Calculated properties

Formula; Case; Method; Remark; Result
the reaction Ru(acac)2(CO)2* → Ru(CH3C(O)CHC(CH2)O)(acac)(CO)2* + H* on Ru(0001) precovered with 12.6 Si per nm²; 1.59 nm² cell, acac: acetylacetonate; harmonic transition-state theory on optB88-vdW//rev-vdW-DF2; "the same calculation in rev-vdW-DF2 missed its lab check on clean surfaces' barriers; the layer has a lower arrangement that the search missed; the barrier may be far too high, as the path may not begin at the reactant's lowest pose; the surface itself rearranges; the layer rearranges into a lower form than its reference; the search may have missed a lower arrangement of the layer; only an estimate, as no saddle converged; may be too fast, as any rise to the separated fragments isn't counted"; log10 of the reaction probability per collision from the gas (300 °C) -4.7
the reaction CO2* → CO* + O* on Mo(110) precovered with 5.3 C per nm²; 1.12 nm² cell; harmonic transition-state theory on optB88-vdW//rev-vdW-DF2; "the same calculation in rev-vdW-DF2 missed its lab check on clean surfaces' barriers; the layer has a lower arrangement that the search missed; the surface itself rearranges; any barrier to entering the layer is left out"; log10 of the reaction probability per collision from the gas (300 °C, if the layer doesn't block it) 0.0